Calculated properties

[r2SCAN meta-GGA] Pb4Fe3O8I in P4/mmm, at 3 GPa: magnetization M = 0.92 Bohr magnetons per atom
[PET-OMat-S (machine-learned potential)] CsFe2Bi2 in I4/mmm: wavenumber of the lowest-lying optical phonon at the Brillouin zone centre (negative if imaginary) = 48.86 cm^-1
[r2SCAN meta-GGA] WRuCu in I4mm, biaxially strained by -2% in the (110) plane: cell volume per atom = 13.4 A^3/atom
[DFT-LDA] TaSi3C4 in Amm2: electronic DOS in a window of about ±0.2 eV centered on the Fermi energy = 0.257 states/eV per atom
[HSE06+D3] C5F3BrOS in P21/c: first-shell ⟨d⟩ at the F site = 1.329 Å
[r2SCAN meta-GGA] Hf8Ru3Zn in P4/mmm: wavenumber of the lowest-lying optical phonon at the Brillouin zone centre (negative if imaginary) = 37.13 cm^-1
[GGA-PBEsol] anti-CdCl2-type cesium oxide in R-3m, biaxially strained by +3% in the (0001) plane: low-frequency dielectric constant = 11.9
[DFT-LDA] Ag5NiSn2 in R3m: electronic DOS in a window of about ±0.2 eV centered on the Fermi energy = 0.366 states/eV per atom
[GGA-PBEsol] In6O in R-3m (remark: without LO-TO splitting): highest phonon wavenumber at q = 0 (without LO–TO splitting) = 491 cm^-1
[r2SCAN meta-GGA] In2Al3NSb4 in R3m, constrained to the In2Ga3NSb4 lattice: avg. NN distance rNN = 2.510 Å, first-shell ⟨d⟩ at the Al site = 2.516 Å
[r2SCAN meta-GGA] Sr2TcO4 in I4/mmm: cell volume per atom = 13.7 A^3/atom
[r²SCANh] Mg2SnCdSe4 in C2/m, constrained to the Mg2SnZnSe4 lattice: calculated band gap = 0.92 eV